First-principles data

amorphous InZnO_x (In/Zn = 5/1), O atom (bonded to 3 In and 1 Zn at 1.97 to 2.29 Å), pristine structure from quench run 2; HSE06 on r2SCAN geometries (remark: such values missed their lab check; a learned potential made the glass); quadrupole coupling C_Q of ¹⁷O: 2.02 MHz
bare CoSi2(111), ending in a Si-Co-Si trilayer, C atom (in C8H21N2Si; bonded to 2 H, N and C; one of 4 alike) of reacted SiH2(NEt2)2 (split into C8H21N2Si (on Co and Si) and H (on Co)), coverage 0.91 per nm²; r2SCAN+rVV10 (remark: other products may be lower); bond length C-H: 1.09 Å; bond length C-N: 1.50 Å; bond length C-C: 1.52 Å; height above the adsorbate-free surface's top heavy atom: 2.7 Å
Ru substituting for Al at the Σ3 (112)[1-10] symmetric tilt grain boundary in CsCl-type RuAl, 1.15 solute atoms per nm²; DFT-PBEsol (remark: not checked against measurements); segregation energy from the same sort of site in bulk RuAl (negative if bound) (most stable site): -1.27 eV
reaction SiI* → I* + Si* on Si-terminated TiSi(210) (axes b < c < a); harmonic transition-state theory on r2SCAN+rVV10//rev-vdW-DF2 (remark: the same calculation in rev-vdW-DF2 missed its lab check on barriers); log10 of the forward rate constant in s⁻¹ (200 °C): 10.7; log10 of the forward rate constant in s⁻¹ (300 °C): 11.0; log10 of the forward rate constant in s⁻¹ (400 °C): 11.2; log10 of the backward rate constant in s⁻¹ (300 °C, per site at unit coverages): 8.5
Si, substitutional F atom (F_{Si}), 1×10²⁰ cm⁻³ defects in the +1 charge state, F displaced from the lattice site on relaxation, without phonon–carrier scattering; PBEsol (partly with r2SCAN force constants) + T-matrix and Boltzmann transport (remark: the same calculation in r2SCAN missed its lab check on dopants that give free carriers; from a small supercell, whose images affect the defect strongly; rough, as an atom is too loosely held to be harmonic); reduction of the lattice thermal conductivity at 300 K: 72 %; added thermal resistivity at 300 K: 20 m K/kW
pseudomorphic Ir on Fe(100), 1 monolayer; r2SCAN+rVV10; work function: 4.92 eV; shortest distance from the first layer to substrate Fe: 2.49 Å; Bader charge per atom of the first layer: -0.53 e; magnitude of the top layer's Hirshfeld spin moment per atom: 0.96 μB; top layer's d-band centre relative to the Fermi level: -1.85 eV
dehydrated a-SiO₂ (strained, exposed Si sites, 1.4 free OH nm⁻²), O atom (in CH3O; bonded to C, and to Si of the surface) of reacted SiPh(OMe)3 (split into C8H11O2Si (on O) and CH3O (on Si)), surface coverage 0.69 nm⁻²; r2SCAN+rVV10 (remark: one small patch, and a learned potential made the glass; the surface is metastable, as it has a lower form; other products may be lower); bond length O-C: 1.43 Å; bond length O-Si (to the surface): 1.61 Å; height above the adsorbate-free surface's top heavy atom: 0.2 Å
amorphous In-Ga oxide (In:Ga = 2:1), O atom (neighbours Ga at 1.91 Å (which has 4 O), Ga at 1.97 Å (5 O), In at 2.23 Å (5 O), In at 2.26 Å (5 O); 2.9 Å from the defect) at an O vacancy (charge +2; the missing O was bonded to 2 In and 1 Ga; nearest metals Ga at 1.8 Å, In at 2.5 Å, In at 2.6 Å, In at 2.9 Å and In at 3.4 Å); LAK ΔSCF on r2SCAN geometries (remark: not checked against measurements; a learned potential made the glass; includes a lasting rearrangement of the glass; without the cell's charged background, about 0.2 eV higher per unit of positive charge); core-level O 1s binding-energy shift (relative to its element's mean in the defect-free film): 0.39 eV
gas-phase dissociative ionization e⁻ + iPr-fmd → (CH3)2CHNCHNC(CH3)2 + H⁺ + 2 e⁻, parent molecule: the neutral radical of the N,N'-diisopropylformamidinato ligand; CCSD(T)//ωB97X-D3(BJ) (remark: not checked against measurements); thermochemical threshold energy at 0 K: 15.00 eV
adsorbed titanium cluster of 5 atoms on clean GaN(101̄0), most stable structure located, not reacted with the substrate; DFT-PBEsol (remark: the same calculation in r2SCAN+rVV10 missed its lab check; rests on an intact structure that is metastable against reacting with the surface; the flat form isn't level); binding energy per atom against isolated adatoms (positive if bound): 0.08 eV; energy to detach one atom as an isolated adatom: -0.17 eV; energy per atom relative to the bulk metal: 0.78 eV; binding energy per atom against free atoms (positive if bound): 5.05 eV
NH₃ on β-Si₃N₄(0001) (6.0 Si-H/nm², 6.0 NH/nm²), molecular adsorbate, areal density 0.67 nm⁻²; HSE06-D3//r2SCAN+rVV10 (remark: not checked against measurements); adsorption energy (negative if bound): -0.36 eV
2-atom molybdenum cluster on the (110) surface of tungsten, most stable structure located, not reacted with the substrate; DFT-PBEsol (remark: the same calculation in r2SCAN+rVV10 missed its lab check); binding energy per atom against isolated adatoms (positive if bound): 0.15 eV; energy to detach one atom as an isolated adatom: 0.29 eV; energy per atom relative to the bulk metal: 0.76 eV; binding energy per atom against free atoms (positive if bound): 6.36 eV
aqueous cleavage of the Ga-O bond of Ga(OH)2(H2O)-OSn(OH)3 (a cluster model of an oxide of In, Ga, Zn or Sn, such as IGZO or ITO) by H2O2 (keeping its O-O bond), 3 extra explicit H2O, [etchant] = 1 M, incoming ligand coordinates to the metal first; LC-ωPBE-D3(BJ)/SMD//B3LYP-D4 (remark: this method missed its lab check; includes the metal's uptake of water; the metal may hold too few waters; forms with a further bridge, which can be much lower, were left out); Gibbs energy of the reactant complex relative to the separated reactants (25 °C): -48.6 kJ/mol; Gibbs energy of the first transition state relative to the separated reactants (Ga-O forms and H transfer, 25 °C): -9.5 kJ/mol; Gibbs energy of the intermediate relative to the separated reactants (with the bond whole and a new group other than water on the metal, 25 °C): -53.5 kJ/mol; Gibbs energy of the second transition state relative to the separated reactants (Ga-O breaks, 25 °C): 6.8 kJ/mol; Gibbs energy of the product complex relative to the separated reactants (25 °C): -21.5 kJ/mol
gas-phase oxidative addition Pt(CH3)2(cod) + HI → PtH(CH3)2(cod)I, cod: 1,5-cyclooctadiene; PBE0-D3(BJ)//ωB97X-D3(BJ) (remark: the same calculation in ωB97M-V missed its lab check on transition metals' reaction enthalpies; a species has a lower, rearranged form; the path may end in a higher isomer of the product); reaction enthalpy at 298 K: -38.6 kJ/mol
loss of one H atom from adsorbed Ta(C₂H₅)(CH₃)₃Cl to the surface, forming Ta(C₂H₄)(CH₃)₃Cl* and H*, on Al-terminated Al₃Ta(110); harmonic transition-state theory on optB88-vdW//rev-vdW-DF2 (remark: the same calculation in rev-vdW-DF2 missed its lab check on barriers; the barrier may be far too high, as the path may not begin at the reactant's lowest pose; further bonds break past the saddle); log10 of the forward rate constant in s⁻¹ (200 °C): 4.4; log10 of the forward rate constant in s⁻¹ (300 °C): 5.8; log10 of the forward rate constant in s⁻¹ (400 °C): 6.9; log10 of the backward rate constant in s⁻¹ (300 °C, per site at unit coverages): 8.3
acetylacetone (enol) adsorbed on Si0.5Ge0.5(100)-(2×1), with one H on each dimer atom, molecular adsorbate, areal density 0.82 nm⁻²; r2SCAN+rVV10 (remark: one random arrangement of the alloy; at best metastable, as a reacted form is lower in r2SCAN+rVV10); shortest nonbonded distance from adsorbate O to surface Ge: 3.27 Å; largest change in O-H bond length on adsorption: -0.018 Å
orthorhombic Ru₂Si in Pnma, off-center O on the Ru site, 4c Ru position, closest atom Si at 2.45 Å; RPBE (remark: not checked against measurements); formation energy relative to that of O's most stable site (extreme Ru-rich limit, where a native defect costs no energy): 0.42 eV; formation energy relative to that of O's most stable site (extreme Si-rich limit, where a native defect costs no energy): 0.00 eV; formation energy relative to that of O's most stable site (chemical potentials midway between their two extremes): 0.09 eV
hexagonal AlB₂ in P6/mmm; r2SCAN+rVV10//rev-vdW-DF2 (remark: not checked against measurements); energy of formation: -0.1 eV/atom; vs measured: formation enthalpy -67 kJ/mol (hexagonal)
second intermediate in the aqueous cleavage of the Si-H bond of Si(AsH2)(SiH3)(OH)-H (a cluster model of silicon with arsenic) by F⁻, 3 further explicit waters, etchant at 1 mol/L, associative path; at this point: with the bond broken and a new group on the center; B3LYP-D4/C-PCM; Si-H distance (bond to the leaving group): 3.404 Å; Si-F distance (new bond): 1.646 Å; angle between the new bond and the bond to the leaving group: 104 degrees
Hf₂Si₂O₅N₂ (amorphous), reaction Hf-N + NH3 → Hf-NH2 + H-N of one molecule with one Hf-N bond, at one 2.01 Å bond picked for a low transition state and for a low product, with the attacked Hf bonded to 4 O and 2 N, and the leaving N to 2 Si and 1 Hf at angles of 121° and 138° to the bond; PBE0-D3(BJ) on r2SCAN+rVV10 geometries (remark: not checked against measurements; a learned potential made the glass; other bonds change too; the search is unsure in glasses with a metal); energy of the molecule beside the bond before it reacts (relative to the free gas and the empty glass): -1.45 eV
Rh(111) with 6.0×10¹⁴ cm⁻² Cl adsorbed on the terrace, etch step *RhCl2 + *Cl → RhCl3(g) (the Rh is an adatom, and takes Cl from the terrace), cell area 0.99 nm²; transition-state theory on r2SCAN+rVV10 (remark: not checked against measurements; another form of the site takes a further ligand with no barrier; its electronic state is in doubt; r2SCAN+rVV10's magnetism here may be an artefact; the products lie above the transition state); log10 of the rate constant of crossing the barrier in s⁻¹ (25 °C): 8.4; log10 of the rate constant of crossing the barrier in s⁻¹ (250 °C): 10.1; log10 of the rate constant of crossing the barrier in s⁻¹ (600 °C): 11.0
low-density amorphous InGaZnO₄ (5.53 g/cm³), In atom (bonded to 5 O at 2.01 to 2.21 Å), pristine structure from quench run 7; HSE06 on r2SCAN geometries (remark: such values missed their lab check, which had only other elements; a learned potential made the glass); quadrupole coupling C_Q of ¹¹⁵In: 102 MHz
gaseous GeH2(SiH3), name: dihydrido(silyl)germanium; ωB97X-D3(BJ); zero-point energy: 1.065 eV; lowest harmonic wavenumber: 123 cm-1; highest harmonic wavenumber: 2258 cm-1
vapor-phase In(O₂CH)₃ splitting into neutral In(O₂CH)₂ and O₂CH fragments; PBE0-D3(BJ)//ωB97X-D3(BJ) (remark: not checked against measurements); bond dissociation energy at 0 K: 3.92 eV
polar orthorhombic (Pca21) Hf₀.₅Zr₀.₅O₂ with Gd on 6.25% of the cation sites and compensating vacancies on 1.56% of the O sites, uniform switching through the tetragonal structure, (001) film, ε_biax = -2%, one quasirandom Hf₁₅Zr₁₅Gd₂O₆₃ cell; DFT (LDA) (remark: the same calculation in r2SCAN+rVV10 missed its lab check; real films switch at far lower fields); intrinsic coercive field from the path's steepest slope (forward): 9.0 MV/cm; intrinsic coercive field from the path's steepest slope (backward): 7.4 MV/cm
bare Mo(110), reaction Mo(NtBu)2(NMe2)2 → Mo(NtBu)(NMe2)2* + NtBu* (Mo(NtBu)2(NMe2)2 = bis(tert-butylimido)bis(dimethylamido)molybdenum) at a full inhibitor layer of ethanol (bound by EtOH → C2H5O* + ½ H2; 5.9 per nm²), less one molecule per cell,, 1.54 nm² cell, gas at 10 Pa; transition-state theory on rev-vdW-DF2//r2SCAN+rVV10 (remark: not checked against measurements; a higher saddle may lie on the way; a lower path may exist; a product has no bond to the surface, and might desorb; from a constrained structure, not a true saddle; the product can fall back, so it assumes a further step that takes 1 s; the reference layer relaxed to a lower form; with estimated vibrations); log10 of the net rate per site in s⁻¹, ignoring competing reactions (150 °C): -51.7; log10 of the net rate per site in s⁻¹, ignoring competing reactions (250 °C): -45.5; log10 of the net rate per site in s⁻¹, ignoring competing reactions (350 °C): -41.3
HfO₂-covered GaN(0001), Ga atom (bonded to 4 N at 1.94 to 1.95 Å; 6.1 Å into the GaN from the interface at the Ga face (0001) of GaN) in a stack; PBEsol ΔSCF on HSE06 geometries (remark: atoms' shifts narrowly missed their lab check; one small model of the interface); core-level Ga 2p binding-energy shift (relative to the mean line inside the GaN): 0.00 eV; initial-state part of the Ga 2p shift (relative to the mean line inside the GaN): 0.00 eV; final-state (screening) part of the Ga 2p shift (relative to the mean line inside the GaN): 0.00 eV
CaNi2Ge2 in I4/mmm; DFT (r2SCAN) (remark: not checked against measurements); electron-phonon coupling constant λ: 0.437; transport electron-phonon coupling constant λ_tr (along a): 0.525; transport electron-phonon coupling constant λ_tr (along c): 0.408; logarithmic average phonon energy ω_log: 13.1 meV
bare Cu(111), C atom (bonded to 2 F and C, and to Cu of the surface; one of 2 alike) of intact adsorbed hexafluorobutadiene, coverage 1.14 per nm²; PBEsol ΔSCF on r2SCAN+rVV10 geometries (remark: its lab check passed, but had no case like this); core-level C 1s binding energy (from the Fermi level, calibrated to one measured line): 287.58 eV
Ti-site-substituted SrTiO₃ in the perovskite structure (1 Zr per 4 f.u.), (110) layer biaxially strained by -2%, P1 space group; r2SCAN+rVV10 (remark: not checked against measurements; for one orientation of the dopants); strain energy relative to the stress-free cell: 64.1 meV per formula unit; mean in-plane stress (positive if tensile): -7.2 GPa
Hf(OH)₄(H₂O)₂(aq) + H⁺ + HSO₃⁻ = Hf(SO₃)(OH)₂(H₂O)₃(aq) + H₂O, ligand, in any protonation state: sulfite; PBE0-D3(BJ)/SMD//B3LYP-D4 with no outer waters and a literature proton hydration energy (remark: not checked against measurements, and ωB97M-V/SMD's mean absolute error on binding constants is 8.1 log units); log10 of the equilibrium constant at 25 °C: 10.1
gas-phase dissociation Nb(NtBu)Cl2⁻ → Nb(NtBu)Cl⁻ + Cl; ωB97M-V//ωB97X-D3(BJ) (remark: not checked against measurements; a ground state's spin is unsure); dissociation energy at 0 K: 5.24 eV